First-principles data

Formula & Space group & System & Theory & Remark & Result \\
\hline
the gas-phase ligand exchange Hf(N(CH3)2)3Cp + AlCl3 → Hf(N(CH3)2)3Cl + AlCpCl2 & - & - & ωB97M-V//ωB97X-D3(BJ) & not checked against measurements; the saddle lies below the separated products & activation enthalpy at 298 K (from separated reactants, singlet path) -68.9 kJ/mol \\
wurtzite ZnO(10$\bar{1}$0) with a hydroxylated surface: terminal OH 3.0 nm⁻², bridging OH 3.0 nm⁻², H$_{2}$O 3.0 nm⁻² & - & reaction O-H* + Sn(NMe2)4 → O-Sn(NMe2)3* + HNMe2 (first ligand exchange), 1.34 nm² slab cell & r2SCAN+rVV10 & this method missed its lab check on barriers; a barrierless path may exist & activation barrier (from the adsorbed state) 0.00 eV; transition-state energy (relative to the separated reactants) -1.44 eV; reverse barrier (from the adsorbed products) 0.08 eV; overall barrier (largest rise from any state to a later one, desorption included) 0.37 eV \\
SiHBr$_{2}$ on the (110) surface of tungsten & - & - & rev-vdW-DF2 & this method missed its lab check; some starts fell apart, so it may be short-lived & formation energy (against HBr(g), SiH4(g) and H2(g)) -3.98 eV \\
gallium mononitride & P6$_{3}$mc & recoiling Ga atom, wurtzite, PKA bonded to 4 N, 192-atom supercell at 0 K, launched toward a bonded neighbor about 3° off that bond axis, 3° from the direction to a bonded neighbor, 108° from the c axis, impact parameter 0.1 Å with the N atom 1.9 Å ahead, single trajectory at a PKA energy of 27.1 eV & r²SCAN & not checked against measurements & potential energy over the perfect crystal's (at the trajectory's highest frame) 22.94 eV \\
amorphous indium gallium zinc oxide with an atomic ratio of In:Ga:Zn = 2:1:2 & - & O atom (bonded to 1 In, 1 Ga and 1 Zn at 1.88 to 2.03 Å), quenched structure 6, no defects & HSE06 on r2SCAN geometries & such values missed their lab check; a learned potential made the glass & quadrupole coupling C_Q of ¹⁷O 6.49 MHz \\
shorted FeCAP made of (001)-oriented Pca21 Hf$_{0.5}$Zr$_{0.5}$O$_{2}$ and (111)-oriented, tantalum-terminated TaN electrodes & - & monodomain ordered-alloy film 8 cation layers thick, rock-salt TaN strained into registry with it, atomically sharp interfaces, cubic fluorite taken as zero polarization, O added to the top interface at 1/2 per outermost cation, P$_{down}$ state (away from the top electrode) & r2SCAN+rVV10 & not checked against measurements & mean out-of-plane polar cation-anion offset in the bulk 0.29 Å \\
orthorhombic (Pca2_1) ZrO$_{2}$(001) ferroelectric capacitor with Mo(110) electrodes at zero bias & - & 8 cation planes thick, electrodes of bcc molybdenum strained to match the film, sharp single-domain model, polarization counted from cubic fluorite, 1/2 O removed and 1/2 F added for every outermost cation at the top interface, polarized toward the top interface & TASK on r2SCAN+rVV10 geometries & the same calculation in HSE06 missed its lab check & electron barrier (interface that the polarization points away from) 1.75 eV; electron barrier (interface that the polarization points toward) 1.95 eV; hole barrier (interface that the polarization points away from) 3.36 eV; hole barrier (interface that the polarization points toward) 3.17 eV \\
first intermediate in the NH$_{3}$-assisted hydrolysis of the Si-N bond of the silicon nitride cluster model SiH(OH)$_{2}$-NHSiH$_{3}$ in aqueous solution & - & 3 further explicit waters, etchant at 1 mol/L, associative path; at this point: adduct & B3LYP-D4/C-PCM & - & Si-N distance (bond to the leaving group) 1.764 Å \\